Computed values

Ga-Zn-O in the amorphous phase (Ga:Zn at. ratio 1:1), O atom (bonded to 2 Ga and 1 Zn; 3.32 Å from the defect) at an O vacancy (charge +2; the missing O was bonded to 2 Ga and 1 Zn; nearest metals Zn at 2.5 Å, Ga at 2.9 Å, Ga at 2.9 Å, Zn at 2.9 Å and Ga at 3.1 Å) | r²SCAN (remark: such values missed their lab check; a learned potential made the glass; includes a lasting rearrangement of the glass) | C_Q (e²qQ/h) of ¹⁷O 4.43 MHz | quadrupole asymmetry parameter η 0.63
a-In–Ga–Zn–O with cation ratio In:Ga:Zn = 1:4:1, O atom (bonded to 2 Ga and 1 Zn; 2.37 Å from the defect) at interstitial H (charge -1; as a hydroxyl; nearest metals Ga at 2.4 Å, Ga at 2.6 Å, Zn at 2.7 Å, Ga at 2.8 Å and In at 3.0 Å) | LAK on r2SCAN geometries (remark: such values missed their lab check; a learned potential made the glass; it may ionize in a larger cell; metals trap two of the electrons, and in HSE06 such forms are almost never as stable as charge +1) | C_Q (e²qQ/h) of ¹⁷O 4.23 MHz
amorphous In-Ga oxide (In:Ga = 1:2), O atom (bonded to 1 In and 2 Ga; 2.66 Å from the defect) at an O vacancy (charge +2; the missing O was bonded to 3 Ga; nearest metals Ga at 2.1 Å, Ga at 2.4 Å, Ga at 2.5 Å, In at 3.2 Å and Ga at 3.3 Å) | r²SCAN (remark: such values missed their lab check; a learned potential made the glass) | C_Q (e²qQ/h) of ¹⁷O 5.42 MHz | quadrupole asymmetry parameter η 0.43
Ga-Zn-O in the amorphous phase (Ga:Zn at. ratio 2:1), O atom (bonded to 2 Ga; 3.03 Å from the defect) at an O vacancy holding two H (charge 0; as two H on metals; the missing O was bonded to 2 Ga and 1 Zn; nearest metals Ga at 2.0 Å, Zn at 2.0 Å, Ga at 2.3 Å, Ga at 3.2 Å and Ga at 3.2 Å) | r²SCAN (remark: such values missed their lab check; a learned potential made the glass) | C_Q (e²qQ/h) of ¹⁷O -5.50 MHz | quadrupole asymmetry parameter η 0.73
amorphous In-Ga oxide (In:Ga = 2:1), O atom (bonded to 3 In and 1 Ga; 2.75 Å from the defect) at an O vacancy (charge 0; the missing O was bonded to 1 In and 2 Ga; nearest metals In at 1.8 Å, Ga at 1.8 Å, Ga at 2.7 Å, Ga at 3.0 Å and In at 3.6 Å) | HSE06 on r2SCAN geometries (remark: such values missed their lab check; a learned potential made the glass; the structure isn't a minimum in HSE06; it may ionize in a larger cell) | C_Q (e²qQ/h) of ¹⁷O -2.50 MHz
amorphous Ga-Zn oxide (Ga:Zn = 1:2), O atom (bonded to 1 Ga and 2 Zn; 2.87 Å from the defect) at an O vacancy holding two H (charge 0; as two H on metals; the missing O was bonded to 2 Ga and 1 Zn; nearest metals Zn at 1.7 Å, Ga at 2.3 Å, Ga at 2.3 Å, Zn at 3.4 Å and Ga at 3.4 Å) | HSE06 on r2SCAN geometries (remark: such values missed their lab check; a learned potential made the glass) | C_Q (e²qQ/h) of ¹⁷O 5.65 MHz
amorphous In2O3, O atom (of a hydroxyl; neighbours In at 2.35 Å (which has 7 O), In at 2.43 Å (5 O), In at 2.46 Å (5 O); H at 0.969 Å; 0.97 Å from the defect) at interstitial H (charge -1; as a hydroxyl; nearest metals In at 2.6 Å, In at 2.7 Å, In at 2.8 Å, In at 2.8 Å and In at 2.9 Å) | r²SCAN (remark: such values missed their lab check; a learned potential made the glass; metals trap two of the electrons, and in HSE06 such forms are almost never as stable as charge +1; includes a lasting rearrangement of the glass) | C_Q (e²qQ/h) of ¹⁷O -6.76 MHz | quadrupole asymmetry parameter η 0.27
a-In–Ga–Zn–O with cation ratio In:Ga:Zn = 3:2:1, O atom (bonded to 3 In and 1 Zn; 2.97 Å from the defect) at an O vacancy (charge 0; the missing O was bonded to 2 In, 1 Ga and 1 Zn; nearest metals Ga at 1.5 Å, In at 2.1 Å, In at 2.6 Å, Zn at 2.9 Å and Zn at 3.0 Å) | HSE06 on r2SCAN geometries (remark: such values missed their lab check; a learned potential made the glass) | C_Q (e²qQ/h) of ¹⁷O -3.93 MHz
a-In–Ga–Zn–O with cation ratio In:Ga:Zn = 1:3:6, O atom (bonded to 4 Zn at 1.95 to 2.11 Å), sample 6, generated by quenching, no defect introduced | HSE06 on r2SCAN geometries (remark: such values missed their lab check; a learned potential made the glass) | C_Q (e²qQ/h) of ¹⁷O 3.54 MHz
In-Ga-O in the amorphous phase (In:Ga at. ratio 1:5), O atom (bonded to 1 In and 2 Ga; 3.65 Å from the defect) at an O vacancy holding one H (charge -1; as H on metal; the missing O was bonded to 4 Ga; nearest metals Ga at 1.4 Å, Ga at 1.8 Å, Ga at 2.3 Å, Ga at 2.5 Å and Ga at 3.3 Å) | HSE06 on r2SCAN geometries (remark: such values missed their lab check; a learned potential made the glass; it may ionize in a larger cell; metals trap two of the electrons, and in HSE06 such forms are almost never as stable as charge +1) | C_Q (e²qQ/h) of ¹⁷O 5.09 MHz
amorphous In-Ga-Zn oxide (In:Ga:Zn = 2:3:1), O atom (bonded to 2 In and 1 Ga at 1.92 to 2.04 Å), defect-free, quenched sample 8 | HSE06 on r2SCAN geometries (remark: such values missed their lab check; a learned potential made the glass) | C_Q (e²qQ/h) of ¹⁷O 5.36 MHz
a-In–Ga–Zn–O with cation ratio In:Ga:Zn = 2:1:3, O atom (bonded to 2 In and 1 Ga; 2.81 Å from the defect) at an O vacancy holding one H (charge +1; as H on metal; the missing O was bonded to 2 In and 2 Zn; nearest metals Zn at 2.0 Å, In at 2.3 Å, In at 2.3 Å, Zn at 3.0 Å and Zn at 3.1 Å) | LAK on r2SCAN geometries (remark: such values missed their lab check; a learned potential made the glass) | C_Q (e²qQ/h) of ¹⁷O 3.52 MHz
amorphous In-Zn oxide (In:Zn = 1:2), O atom (bonded to 2 In and 1 Zn at 1.97 to 2.07 Å), defect-free, quenched sample 3 | HSE06 on r2SCAN geometries (remark: such values missed their lab check; a learned potential made the glass) | C_Q (e²qQ/h) of ¹⁷O 2.05 MHz
In-Zn-O in the amorphous phase (In:Zn at. ratio 1:3), O atom (bonded to 3 In and 1 Zn; 3.77 Å from the defect) at an O vacancy (charge +2; the missing O was bonded to 2 In and 2 Zn; nearest metals In at 2.4 Å, In at 2.5 Å, Zn at 2.5 Å, Zn at 2.9 Å and Zn at 2.9 Å) | r²SCAN (remark: such values missed their lab check; a learned potential made the glass) | C_Q (e²qQ/h) of ¹⁷O 3.37 MHz | quadrupole asymmetry parameter η 0.62
a-In–Ga–Zn–O with cation ratio In:Ga:Zn = 1:2:1, O atom (bonded to 1 In, 2 Ga and 1 Zn; 2.62 Å from the defect) at an O vacancy with two H 2.2 and 4.7 Å away (charge +2; as one H on metal and a hydroxyl; the missing O was bonded to 2 In, 1 Ga and 1 Zn; the metals nearest to the vacant site are Zn at 2.0 Å, Ga at 2.1 Å, In at 2.5 Å, In at 2.9 Å and Ga at 3.2 Å) | r²SCAN (remark: such values missed their lab check; a learned potential made the glass) | C_Q (e²qQ/h) of ¹⁷O 2.96 MHz | quadrupole asymmetry parameter η 0.82
Ga-Zn-O in the amorphous phase (Ga:Zn at. ratio 5:1), O atom (bonded to 3 Ga; 3.35 Å from the defect) at an O vacancy (charge 0; the missing O was bonded to 2 Ga and 1 Zn; nearest metals Ga at 1.6 Å, Ga at 1.7 Å, Zn at 2.6 Å, Ga at 3.0 Å and Ga at 3.3 Å) | LAK on r2SCAN geometries (remark: such values missed their lab check; a learned potential made the glass) | C_Q (e²qQ/h) of ¹⁷O 4.69 MHz
Ga-Zn-O in the amorphous phase (Ga:Zn at. ratio 1:5), O atom (bonded to 2 Ga and 1 Zn at 1.84 to 2.08 Å), sample 4, generated by quenching, no defect introduced | r²SCAN (remark: such values missed their lab check; a learned potential made the glass) | C_Q (e²qQ/h) of ¹⁷O -3.52 MHz | quadrupole asymmetry parameter η 0.59
amorphous In-Ga-Zn oxide (In:Ga:Zn = 2:1:1), O atom (bonded to 3 In and 1 Zn; 3.10 Å from the defect) at an O vacancy with one H 2.2 Å away (charge -1; as H on metal; the missing O was bonded to 1 In and 2 Ga; the metals nearest to the vacant site are Ga at 1.0 Å, Ga at 1.8 Å, In at 2.7 Å, In at 3.0 Å and Zn at 3.4 Å) | HSE06 on r2SCAN geometries (remark: such values missed their lab check; a learned potential made the glass; metals trap two of the electrons, and in HSE06 such forms are almost never as stable as charge +1) | C_Q (e²qQ/h) of ¹⁷O 1.38 MHz
In-Zn-O in the amorphous phase (In:Zn at. ratio 5:1), O atom (bonded to 3 In and 1 Zn at 2.00 to 2.22 Å), sample 7, generated by quenching, no defect introduced | r²SCAN (remark: such values missed their lab check; a learned potential made the glass) | C_Q (e²qQ/h) of ¹⁷O 1.48 MHz | quadrupole asymmetry parameter η 0.48
amorphous In-Zn oxide (In:Zn = 1:1), O atom (bonded to 1 In and 3 Zn; 3.94 Å from the defect) at an O vacancy holding two H (charge +2; as one H on metal and a hydroxyl; the missing O was bonded to 2 In and 2 Zn; nearest metals Zn at 1.9 Å, In at 2.1 Å, Zn at 2.6 Å, In at 3.0 Å and In at 3.6 Å) | HSE06 on r2SCAN geometries (remark: such values missed their lab check; a learned potential made the glass) | C_Q (e²qQ/h) of ¹⁷O -1.95 MHz
In-Ga-O in the amorphous phase (In:Ga at. ratio 1:1), O atom (bonded to 1 In and 2 Ga; 3.40 Å from the defect) at interstitial H (charge +1; as a hydroxyl; nearest metals In at 2.5 Å, In at 2.6 Å, In at 2.7 Å, Ga at 2.8 Å and Ga at 2.8 Å) | LAK on r2SCAN geometries (remark: such values missed their lab check; a learned potential made the glass; includes a lasting rearrangement of the glass) | C_Q (e²qQ/h) of ¹⁷O 3.94 MHz
In-Ga-O in the amorphous phase (In:Ga at. ratio 3:1), O atom (neighbours Ga at 1.96 Å (which has 4 O), Ga at 1.97 Å (4 O), In at 2.17 Å (4 O); 2.24 Å from the defect) at an O vacancy (charge +2; the missing O was bonded to 3 In and 1 Ga; nearest metals Ga at 2.0 Å, In at 2.3 Å, In at 2.7 Å, In at 2.8 Å and In at 3.1 Å) | LAK on r2SCAN geometries (remark: such values missed their lab check; a learned potential made the glass; the sign means little, as η is near 1) | C_Q (e²qQ/h) of ¹⁷O 4.73 MHz | quadrupole asymmetry parameter η 0.96
non-crystalline InGaZnO4 formed by cooling at 3 kelvin per picosecond, O atom (bonded to 1 In, 1 Ga and 2 Zn at 1.87 to 2.18 Å), sample 6, generated by quenching, no defect introduced | HSE06 on r2SCAN geometries (remark: such values missed their lab check; a learned potential made the glass) | C_Q (e²qQ/h) of ¹⁷O -2.37 MHz
a-In–Ga–Zn–O with cation ratio In:Ga:Zn = 2:1:2, O atom (bonded to 2 In, 1 Ga and 1 Zn at 2.00 to 2.43 Å), sample 6, generated by quenching, no defect introduced | HSE06 on r2SCAN geometries (remark: such values missed their lab check; a learned potential made the glass) | C_Q (e²qQ/h) of ¹⁷O -3.75 MHz